DFT results

According to PBEsol (partly with r2SCAN force constants) + T-matrix, gold substituting for carbon in 4H-carborundum (4H polytype, hexagonal (h) C site, charge +3) (remark: not checked against measurements; the defect's scattering is probably a little low; a weak resonance can come from the cell's size; from a small supercell, whose images affect the defect strongly) has a resonant phonon-scattering frequency of 2.1 THz.
According to r2SCAN+rVV10, the reaction Ru(chd)(CO)3 → Ru(chd)(CO)2* + CO* (Ru(chd)(CO)3 = tricarbonyl(1,3-cyclohexadiene)ruthenium) at a full inhibitor layer of butanal (bound by butanal → C4H7O* + ½ H2; 5.6 per nm²), less one molecule per cell, on clean TiN(100) (1.78 nm² cell) (remark: not checked against measurements; its electronic state is in doubt) has an activation barrier (from the adsorbed state) of 1.79 eV.
According to transition-state theory on ωB97M-V//r2SCAN+rVV10, the reaction Ru(tmm)(CO)3 → Ru(tmm)(CO)2* + CO (Ru(tmm)(CO)3 = tricarbonyl(trimethylenemethane)ruthenium) at a full inhibitor layer of butylphosphonic acid (bound by BuPO3H2 + OH* → PC4H10O3* + H2O; 3.3 per nm²) on amorphous HfO2 surface bearing 6.7 OH groups per nm² (1.19 nm² cell, gas at 10 Pa) (remark: not checked against measurements; a higher saddle may lie on the way; an unconfirmed saddle; an upper limit; one patch of a glass that a learned potential made; with estimated vibrations) has a log10 of the rate constant of the reaction from the adsorbed state in s⁻¹ (250 °C) of -16.0.
According to transition-state theory on rev-vdW-DF2//r2SCAN+rVV10, MoO2Br2 adsorbed on a full inhibitor layer of acetic acid (bound by AcOH + NH2* → C2H3O2* + NH3; 4.3 per nm²), less one molecule per cell, on amorphous Si3N4 surface with 4.3 NH2 nm⁻² and 4.3 NH nm⁻² (1.16 nm² cell) (remark: not checked against measurements; one patch of a glass that a learned potential made; the slab has a lower form; with estimated vibrations) has a Arrhenius activation energy of molecular desorption (400 °C) of 1.07 eV, a log10 of the rate constant of molecular desorption in s⁻¹ (250 °C) of 7.5, a log10 of the rate constant of molecular desorption in s⁻¹ (400 °C) of 9.9 and a log10 of the rate constant of molecular desorption in s⁻¹ (550 °C) of 11.3.
At the ωB97X-D3(BJ) level, gaseous Nb(vinyl)Cl4⁺ (doublet, rearranged, cation of: tetrachloro(vinyl)niobium) shows a zero-point energy of 1.338 eV.
At the PBEsol level, a single Cu adatom on two layers of pseudomorphic Ru on Cu(111) (remark: the same calculation in r2SCAN+rVV10 missed its lab check on metal adatoms; the adatom is partly embedded, or the surface buckles under it; probably depends on the cell's size; the added element's arrangement is assumed) shows an adsorption energy from the free atom (negative if bound) of -5.650 eV.
At the HSE06 level, the Au adatom on freestanding monolayer 2H-MoS2 under 4% biaxial tensile strain (remark: such values missed their lab check) shows a transition level above valence band (+1/0) of 0.57 eV, a transition level below conduction band (+1/0) of 0.72 eV and a transition level relative to the vacuum level (+1/0) of -5.59 eV.
At the ωB97M-V//r2SCAN+rVV10 level, the reaction AlH3(NMe3) → AlH3* + NMe3 (AlH3(NMe3) = trihydrido(trimethylamine)aluminium) on methylated amorphous SiO2 with 2.8 × 10¹⁴ Si-CH3/cm² and 1.4 × 10¹⁴ OH/cm² (SiOCH model) (1.45 nm² cell) (remark: r2SCAN+rVV10 missed its lab check on barriers; one patch of a glass that a learned potential made; the saddle may be that of another motion; the slab may have a lower form) shows an activation barrier (from the adsorbed state) of 0.84 eV and a transition-state energy (relative to the separated reactants) of 0.04 eV.
According to ωB97M-V without VV10//ωB97X-D3(BJ), gaseous Mo(O2CH)3 (name: tris(formato)molybdenum) (remark: not checked against measurements) has a mean static electronic polarizability of 12.5 Å³.
According to HSE06 + Boltzmann transport with a constant mean free path, TaNiP2 (tantalum nickel phosphide) (space group Pnma) (r2SCAN structure, axes b < a < c) (remark: the same calculation in r2SCAN missed its lab check) has an apparent carrier density from the size of the mean Hall coefficient at 295 K of 1.04 ×10²² cm⁻³ and a Hall mobility at 295 K per nm of mean free path of 2.37 cm²/(V s).
According to r2SCAN+rVV10, a C atom (bonded to H and 2 N, and to Ru of the surface; one of 2 alike) of intact adsorbed 1,2,4-triazole on clean (0001) surface of ruthenium (coverage 0.99 per nm²) has a bond length C-H of 1.08 Å, a shortest bond length C-N of 1.36 Å, a longest bond length C-N of 1.37 Å, a bond length C-Ru (to the surface) of 2.52 Å and a height above the adsorbate-free surface's top heavy atom of 2.2 Å.
At the PBE0-D3(BJ) on r2SCAN+rVV10 geometries level, the reaction Si-O + HBr → Si-Br + H-O of one molecule with one Si-O bond in organosilicate glass (SiCOH) with CH2 as a quarter of its bridges (modelled as Si32C16O48H32) (at one 1.62 Å bond picked as typical, with the attacked Si bonded to 4 O, and the leaving O to 2 Si at an angle of 136° to the bond) (remark: the same calculation in r2SCAN+rVV10 missed its lab check on reaction energies; the glass is a bond-switching model; the attacked bond doesn't fully break) shows a reaction energy (from the free gas and the empty glass, negative if favourable) of 1.13 eV.
At the harmonic transition-state theory on r2SCAN+rVV10//rev-vdW-DF2 level, the surface reaction SiH3CH3* → SiH2CH3* + H* on the Si-terminated MnP-type RhSi(011) surface (axes b < a < c) (remark: the same calculation in rev-vdW-DF2 missed its lab check on barriers) shows a log10 of the forward rate constant in s⁻¹ (200 °C) of 11.8, a log10 of the forward rate constant in s⁻¹ (300 °C) of 11.9, a log10 of the forward rate constant in s⁻¹ (400 °C) of 12.0, a log10 of the backward rate constant in s⁻¹ (300 °C, per site at unit coverages) of 2.5 and a log10 of the reaction probability per collision from the gas (300 °C) of 0.0.
At the r²SCAN level, an O atom (bonded to 1 In, 1 Ga and 1 Zn; 3.98 Å from the defect) at interstitial H (charge +1; as a hydroxyl; nearest metals In at 2.6 Å, In at 2.7 Å, Ga at 3.0 Å, Ga at 3.1 Å and Zn at 3.1 Å) in amorphous InGaZnO4 of low density (5.24 g/cm³) (remark: such values missed their lab check; a learned potential made the glass; the sign means little, as η is near 1) shows a quadrupole coupling C_Q of ¹⁷O of -4.61 MHz and a field-gradient asymmetry η of 0.95.
At the rev-vdW-DF2 level, Al(CH3CH(CH2)CH3)2Cp(ads) on aluminum/nickel-terminated NiAl(110) (remark: this method missed its lab check on binding energies; some starts fell apart, so it may be short-lived) shows a harmonic free energy of adsorption at 10 Pa (200 °C) of 0.31 eV, a harmonic free energy of adsorption at 10 Pa (300 °C) of 0.62 eV and a harmonic free energy of adsorption at 10 Pa (400 °C) of 0.92 eV.
At the optB86b-vdW level, a bilayer of WSSe (S-W-Se from the bottom) on MoSSe (S-Mo-Se from the bottom) in AbA CbC stacking (sites lettered from the bottom, anions in capitals, strained to a common lattice) (remark: not checked against measurements) shows a valence band maximum relative to the vacuum above of -4.680 eV and a conduction band minimum relative to the vacuum above of -3.504 eV.
According to B3LYP-D4/C-PCM with no outer waters, [Si(H2SiO4)(OH)3]⁻ dissolved in water (tetrahedral, singlet, ligand bound by 1 O, protonated at O ×2; ligand, in any protonation state: silicate) has a highest harmonic wavenumber of 3818 cm-1.
At the transition-state theory on r2SCAN+rVV10 level, the reaction MoCl5 → MoCl4* + Cl* (with one of the surface's O pulled off it and onto the Mo) on amorphous TiO2 surface bearing 4.1 OH groups per nm² (1.46 nm² cell, gas at 10 Pa) (remark: this method missed its lab check on sticking probabilities; a higher saddle may lie on the way; includes a surface proton's move; one patch of a glass that a learned potential made; other bonds change too) shows a Arrhenius activation energy of the reaction from the adsorbed state (250 °C) of 0.11 eV, a log10 of the prefactor of the reaction from the adsorbed state in s⁻¹ (250 °C) of 12.7, a log10 of the rate constant of the reaction from the adsorbed state in s⁻¹ (250 °C) of 11.6 and a log10 of the forward rate per site in s⁻¹, ignoring the reverse reaction (250 °C) of 4.1.
At the transition-state theory with Eckart tunneling on CCSD(T)//ωB97X-D3(BJ) level, the gas-phase oxidative addition of H2 to IrH(CO)3 to form IrH3(CO)3 (remark: the same calculation in ωB97M-V missed its lab check on rates; may be far slower at low pressure; its basis overbinds saddles with such heavy atoms, so the barrier is probably too low) shows a log10 of the rate constant in cm³ molecule⁻¹ s⁻¹ (100 °C, high-pressure limit) of -11.5, a log10 of the rate constant in cm³ molecule⁻¹ s⁻¹ (200 °C, high-pressure limit) of -11.2, a log10 of the rate constant in cm³ molecule⁻¹ s⁻¹ (300 °C, high-pressure limit) of -11.0 and a log10 of the rate constant in cm³ molecule⁻¹ s⁻¹ (400 °C, high-pressure limit) of -10.9.
According to r2SCAN+rVV10//rev-vdW-DF2, *Rh(C2H5)(CO)2 + *H → *Rh(CO)2 + *C2H6 on Rh(111) (remark: the same calculation in rev-vdW-DF2 missed its lab check; the slab's lower magnetic state isn't used) has an activation barrier from the separately adsorbed reactants of 1.38 eV.
According to r²SCAN, the metal atom (of those within 4 Å) whose 1s level changes most at an O vacancy (charge +2) in non-crystalline In-Ga oxide of metal composition In:Ga = 3:1 (remark: such values missed their lab check, which had only other elements; a learned potential made the glass; some sites include a lasting rearrangement of the glass) has a size of the quadrupole coupling C_Q of ¹¹⁵In (mean over 12 sites where that is In) of 232 MHz, a size of the quadrupole coupling C_Q of ¹¹⁵In (lowest of 12 sites where that is In) of 92 MHz, a size of the quadrupole coupling C_Q of ¹¹⁵In (highest of 12 sites where that is In) of 412 MHz, a scatter (1σ) of the size of the quadrupole coupling C_Q of ¹¹⁵In (over 12 sites where that is In) of 99 MHz, a size of the quadrupole coupling C_Q of ¹¹⁵In (mean over the 7 sites where it's bonded to 5 O) of 251 MHz and a size of the quadrupole coupling C_Q of ¹¹⁵In (mean over the 3 sites where it's bonded to 6 O) of 128 MHz.
At the RPBE//r2SCAN+rVV10 level, the removal of one surface atom as SiH3(g) on Si(110), each top Si atom capped by one H, after adsorption of 6.4 H nm⁻² (1.25 nm² cell) (remark: not checked against measurements; a rebuilt layer, which a real surface needn't reach; an upper bound) shows a removal energy (at the easiest site found, with any ligands taken from the surface) of 2.80 eV.
According to a mean-field microkinetic model on r2SCAN+rVV10//rev-vdW-DF2 (worse than guessing on published processes), the RhAl film grown by thermal ALD from successive Rh(CH2CHCH2)(CO)2, Al(CH3)2Cl and H2 exposures, in that order, on Al/Rh-terminated RhAl(110) (doses: 10 Pa for 2 s then 100 Pa for 10 s then 100 Pa for 10 s, with 5 s purges) (remark: this model missed its lab check; the model has no sink for the precursor's carbon, so any that stays limits growth; self-limited growth) has a net Al growth per cycle (200 °C) of 3.1 atoms/nm², a net Rh growth per cycle (200 °C) of 3.1 atoms/nm², a net Al growth per cycle (300 °C) of 11 atoms/nm², a net Rh growth per cycle (300 °C) of 11 atoms/nm², a net Al growth per cycle (400 °C) of 6.7 atoms/nm² and a net Rh growth per cycle (400 °C) of 6.6 atoms/nm².
According to r²SCAN, an O atom (bonded to 3 In; 3.67 Å from the defect) at interstitial H (charge -1; as H on metal; nearest metals Zn at 1.7 Å, In at 1.9 Å, In at 2.9 Å, Zn at 3.1 Å and In at 3.5 Å) in amorphous multicomponent oxide with In, Ga and Zn cations in a mole ratio of 5:1:3 (remark: not checked against measurements; a learned potential made the glass; usually not the lowest form at this charge; includes a lasting rearrangement of the glass; without the cell's charged background, about 0.2 eV higher per unit of positive charge; with the core hole its sign may differ) has an initial-state O 1s binding-energy shift (relative to its element's mean in the defect-free film) of -0.86 eV and an initial-state O 1s binding-energy shift (relative to the same atom without the defect) of -0.01 eV.